Calculated properties

Al2GeP2Si in Cm | LDA | energy relative to the composition-weighted average of AlSiP and AlGeP in their R3m forms: 17.04 meV per atom